atomic H adsorbed on Ir(111) precovered with 21.3 B per nm², 1.03 nm² cell / optB88-vdW//rev-vdW-DF2 (remark: the same calculation in rev-vdW-DF2 missed its lab check on clean surfaces; the surface itself rearranges; the search may have missed a lower arrangement of the layer) / formation energy (against H2(g)): -0.98 eV / change in adsorption energy from the clean surface (positive if weaker): -0.51 eV
gas-phase reaction HN(CH3)2 + Si(OH)(OSiH3)3 → H2O + Si(OSiH3)3(N(CH3)2), second reactant: a molecular model of a lone silanol; surface modeled: silica / r2SCAN-D4//ωB97X-D3(BJ) (remark: not checked against measurements) / transition-state enthalpy at 298 K (relative to the separated reactants, singlet path, step 2 of 2): 67.6 kJ/mol
argutite (germanium oxide), Hf substitutional on Ge (Hf_Ge), neutral, 1e20 defects/cm³, averaged over directions / PBEsol (partly with r2SCAN force constants) + T-matrix and Boltzmann transport (remark: the same calculation in r2SCAN missed its lab check) / lattice thermal conductivity at 300 K (free paths limited by boundaries to 20 nm): 12.0 W/(m K) / lattice thermal conductivity at 300 K (free paths limited by boundaries to 100 nm): 19.5 W/(m K) / lattice thermal conductivity at 300 K (free paths limited by boundaries to 1000 nm): 27.1 W/(m K)
SiCl3CH3* decomposition to CH3* and SiCl3* over the Si-terminated (210) facet of HfSi (lattice parameters ordered b < c < a) / rev-vdW-DF2 (remark: not checked against measurements) / reaction energy (each species adsorbed separately): -0.69 eV
BaGe [Cmcm], axes c < a < b / PBEsol + Boltzmann transport with electron-phonon scattering (remark: the same calculation in r2SCAN missed its lab check) / phonon-limited resistivity at 295 K (along a): 81.7 μΩ cm / phonon-limited resistivity at 295 K (along b): 187 μΩ cm / phonon-limited resistivity at 295 K (along c): 35.8 μΩ cm / phonon-limited resistivity at 295 K (from the conductivity's mean over directions): 65.9 μΩ cm / electron mean free path at 295 K, as ρλ over the phonon-limited resistivity: 7.24 nm
monoclinic (P21/c) ZrO2 with Sr on 3.12% of the cation sites and compensating vacancies on 1.56% of the O sites, clamped to the polar phase's (001) plane at -1% biaxial strain, in its own lowest orientation, one quasi-random Zr31SrO63 cell / HSE06 on r2SCAN+rVV10 geometries (remark: not checked against measurements) / energy relative to the polar Pca21 film: -37.4 meV per formula unit
the reaction cymene* + O* → cyclo[C(C(CH3)2)CHCHC(CH3)CHCH]* + OH* on Ru(10-11), cymene: p-cymene / harmonic transition-state theory on rev-vdW-DF2 (remark: this method missed its lab check on barriers; the barrier may be too low, as DFT didn't follow the whole path) / log10 of the forward rate constant in s⁻¹ (200 °C, per site at unit coverages): 0.4 / log10 of the forward rate constant in s⁻¹ (300 °C, per site at unit coverages): 2.7 / log10 of the forward rate constant in s⁻¹ (400 °C, per site at unit coverages): 4.2 / log10 of the backward rate constant in s⁻¹ (300 °C, per site at unit coverages): 2.9
SiHCl3 on unpassivated, bare Ni(111), coverage 1.20 per nm², intact / r2SCAN+rVV10 (remark: at best metastable, as a reacted form is lower in r2SCAN+rVV10) / net Bader charge on the adsorbate: -0.03 e / work function change on adsorption: -0.92 eV / magnitude of the adsorbate's Hirshfeld spin moment: 0.03 μB
aqueous cleavage of the Si-H bond of Si-H on the dimer of a nine-atom cage cut from Si(100) and capped with H (a cluster model of silicon) by water, 3 further explicit waters, in pure water, associative path / ωB97M-V/SMD//B3LYP-D4 (remark: this method missed its lab check; in ωB97M-V/SMD it lies below a neighboring minimum, so is no barrier from that side) / Gibbs energy of the first transition state relative to the separated reactants (Si-O forms and 2 H transfers, 25 °C): 116.5 kJ/mol
SiICH2CHCH2(a) → CH2CHCH2(a) + SiI(a), NiSi(111), Ni/Si termination / r2SCAN+rVV10//rev-vdW-DF2 (remark: the same calculation in rev-vdW-DF2 missed its lab check; the surface itself rearranges) / activation barrier from the adsorbed reactant: 1.07 eV
splitting of chemisorbed Co(CO) into a cobalt adatom and adsorbed CO on CoSi(100) with a mixed cobalt/silicon termination / rev-vdW-DF2 (remark: this method puts whole depositions too far uphill) / reaction energy (each species adsorbed separately): 0.09 eV
Au on Pt's site beside a vacancy of Se in free-standing monolayer 1T-PtSe2 / HSE06 (remark: such values missed their lab check) / transition level above valence band (+1/0): 0.46 eV / transition level below conduction band (+1/0): 1.52 eV / transition level relative to the vacuum level (+1/0): -5.68 eV / transition level above valence band (0/-1): 1.20 eV / transition level below conduction band (0/-1): 0.78 eV / transition level relative to the vacuum level (0/-1): -4.93 eV
wurtzite Al0.75Sc0.25N alloyed with Ga at 8.33% of the cation sites, stress-free, one quasi-random Al32Sc12Ga4N48 cell, uniform polarization reversal through the layered hexagonal structure / HSE06 on r2SCAN+rVV10 geometries / calculated band gap (at the transition state): 3.2 eV
amorphous In-Ga-Zn oxide (In:Ga:Zn = 2:1:2), O atom (bonded to 1 In and 3 Zn; 3.83 Å from the defect) at interstitial H (charge -1; as H on metal; nearest metals In at 1.8 Å, Zn at 1.8 Å, In at 3.0 Å, Zn at 3.1 Å and Zn at 3.2 Å) / LAK on r2SCAN geometries (remark: such values missed their lab check; a learned potential made the glass; usually not the lowest form at this charge; the sign means little, as η is near 1) / quadrupole coupling C_Q of ¹⁷O: -3.22 MHz
gas-phase ligand exchange Ru(acac)2(CO)2 + SiH2Cl2 → Ru(acac)Cl(CO)2 + SiH2ClOC(CH3)(CHC(CH3)(O)), acac: acetylacetonate / PBE0-D3(BJ)//ωB97X-D3(BJ) (remark: not checked against measurements) / reaction enthalpy at 298 K: 72.4 kJ/mol
electron-induced heterolytic cleavage of gas-phase Zn(NH2) into the Zn cation and the NH2 anion / CCSD(T)//ωB97X-D3(BJ) (remark: not checked against measurements) / thermochemical threshold energy at 0 K: 9.71 eV
gas-phase reaction GeH3(CF3) → GeH2 + CHF3 / CCSD(T)//PBE0-D3(BJ) (remark: not checked against measurements) / reaction enthalpy at 298 K: 113.8 kJ/mol
the reaction Ti(CH3)2Cp2* → Ti(cyclo[CCHCHCHCH])(CH3)2(Cp)* + H* on Al-terminated Al3Ti(110) precovered with 2.7 CH3CH(CH2)CH3 per nm², 1.87 nm² cell / harmonic transition-state theory on rev-vdW-DF2 (remark: this method missed its lab check on clean surfaces' barriers; the program warned about an electronic state; an adsorbed state may be short-lived; it may split as it lands; the barrier may be too high, as the path starts above the reactants' lowest state; may be too fast, as any rise to the separated fragments isn't counted) / log10 of the forward rate constant in s⁻¹ (200 °C): -4.3 / log10 of the forward rate constant in s⁻¹ (300 °C): -1.4 / log10 of the forward rate constant in s⁻¹ (400 °C): 0.6
hexagonal gallium(III) nitride, Pd substitutional on Ga (Pd_Ga), net spin 2 μB at charge -1 and 1 μB at charge -2 / r2SCAN (remark: one charge would lose its carrier to a band; the carrier changes its orbital on the way; such barriers missed their lab check, and real ones can be far lower) / classical capture barrier from the configuration-coordinate curves (electron capture at charge -1): 0.26 eV / Marcus capture barrier (electron capture at charge -1): 0.24 eV / Marcus capture barrier (hole capture at charge -2): 1.78 eV
reaction H2* → 2 H* on Si-terminated CoSi2(111) precovered with 13.5 Si per nm², 1.12 nm² cell / rev-vdW-DF2 (remark: the saddle has no imaginary mode on a rigid slab) / H-H distance in the transition state (breaking bond): 0.89 Å / net Bader charge on the adsorbate in the transition state: -0.21 e / zero-point correction to the forward barrier: -0.01 eV
CH3CH adsorbed on Si-terminated Mo3Si(110) / optB88-vdW//rev-vdW-DF2 (remark: the same calculation in rev-vdW-DF2 missed its lab check) / formation energy (against CH4(g) and H2(g)): 1.46 eV
Mo(CH3C(CH2)(CH3)N)((CH3)3CN) adsorbed on Si-terminated tetragonal MoSi2(112) / rev-vdW-DF2 / longest C-N bond length within the adsorbate: 1.48 Å
perovskite SrTiO3 with 2 Y for Sr and 1 Sr vacancy in 4 formula units, lowest arrangement found, stress-free, space group Pm, pseudocubic axes a ≤ b ≤ c / r2SCAN+rVV10 (remark: not checked against measurements; omits the quantum motion that keeps real SrTiO3 non-polar; includes local shifts around the defects) / mean polar displacement of Ti along a: 0.042 Å / mean polar displacement of Ti along b: 0.142 Å / mean polar displacement of Ti along c: 0.000 Å
gaseous SiHBr3, name: tribromosilane / PBE0-D3(BJ)//ωB97X-D3(BJ) / vertical ionization energy: 10.37 eV / adiabatic ionization energy: 10.15 eV
HgI2 (solid), molecular crystal, space group Cmc21, 2 formula units per primitive cell / r2SCAN-D4//rev-vdW-DF2 (remark: the same calculation in rev-vdW-DF2 missed its lab check on differences between like compounds; melting and decomposition are ignored) / log10 of the vapor pressure in Pa (25 °C): -0.1 / log10 of the vapor pressure in Pa (100 °C): 2.5 / log10 of the vapor pressure in Pa (150 °C): 3.7 / log10 of the vapor pressure in Pa (200 °C): 4.6 / sublimation temperature at a vapor pressure of 1 Torr: 361 K
formation of MoNCl2* and HCl* from MoNCl3* and H* on the (001) facet of β-Mo2N terminated by both molybdenum and nitrogen / RPBE//rev-vdW-DF2 (remark: this method puts whole depositions too far uphill) / reaction energy (each species adsorbed separately): 1.91 eV
tantalum metal [Im-3m], freestanding NW (wire axis ∥ [100], D = 0.46 nm), 3 atoms per repeat / r2SCAN (remark: magnetic here, unlike the bulk, perhaps spuriously) / mean change in bond length on relaxing from the ideal cut: -7.1 % / largest distance between nuclei across the wire: 2.4 Å
O adatom on Mo(110) precovered with 7.1 F atoms per nm², 1.12 nm² cell / optB88-vdW//rev-vdW-DF2 (remark: the same calculation in rev-vdW-DF2 missed its lab check on clean surfaces) / formation energy (against H2O(g) and H2(g)): -1.47 eV / change in adsorption energy from the clean surface (positive if weaker): 0.44 eV
reaction Hf(CH3NCH2)(N(CH3)2)* → Hf(N(CH3)2)* + CH3NCH2* on Hf/N-terminated HfN(100) / rev-vdW-DF2 (remark: the saddle has no imaginary mode on a rigid slab; the program warned about an electronic state) / Hf-N distance in the transition state (breaking bond): 3.47 Å / net Bader charge on the adsorbate in the transition state: -0.97 e / zero-point correction to the forward barrier: -0.02 eV
gaseous SiOF2, name: difluorooxosilicon / ωB97X-D3(BJ) / Si-O distance: 1.501 Å / Si-F distance (center to ligand): 1.569 Å / F-Si-F angle: 105 degrees / F-Si-O angle: 128 degrees
amorphous In-Ga-Zn-O (In:Ga:Zn = 4:2:3), O atom (bonded to 3 In and 1 Ga; 3.34 Å from the defect) at interstitial H (charge -1; as a hydroxyl; nearest metals In at 2.6 Å, In at 2.8 Å, Zn at 2.8 Å, In at 2.9 Å and Zn at 3.0 Å) / HSE06 on r2SCAN geometries (remark: such values missed their lab check; a learned potential made the glass; it may ionize in a larger cell; metals trap two of the electrons, and in HSE06 such forms are almost never as stable as charge +1) / quadrupole coupling C_Q of ¹⁷O: 2.55 MHz
m-hafnium dioxide, O self-interstitial (O_i), charge +2, C1 symmetry, atom: the defect's O, with 2 O and 2 Hf as neighbours / r2SCAN / single-atom (Einstein) wavenumber (stiffest axis, with all other atoms held): 626 cm-1 / single-atom (Einstein) wavenumber (middle axis, with all other atoms held): 486 cm-1 / single-atom (Einstein) wavenumber (softest axis, with all other atoms held): 349 cm-1